Simulation summary

Crystal & Case & Theory & Remark & Result \\
\hline
glassy InGaZnO₄ & O atom (bonded to 3 In and 1 Zn; 3.31 Å from the defect) at interstitial H (charge +1; as a hydroxyl; nearest metals In at 2.4 Å, In at 2.7 Å, Zn at 2.8 Å, Ga at 2.8 Å and In at 2.9 Å) & r²SCAN & not checked against measurements; a learned potential made the glass; without the cell's charged background, about 0.2 eV higher per unit of positive charge; with the core hole its sign may differ & initial-state O 1s binding-energy shift (relative to its element's mean in the defect-free film) -0.03 eV; initial-state O 1s binding-energy shift (relative to the same atom without the defect) 0.14 eV \\
Ta(OEt)5 adsorbed on α-cristobalite SiO2(101) with 4.9 single silanols per nm² & 0.61 intact molecules per nm² & r2SCAN+rVV10 & - & shortest bond from adsorbate Ta to surface O 2.29 Å; shortest hydrogen bond (O-H···O, from the surface's H to the acceptor) 1.47 Å; largest change in Ta-O bond length on adsorption 0.143 Å; largest change in C-O bond length on adsorption 0.024 Å \\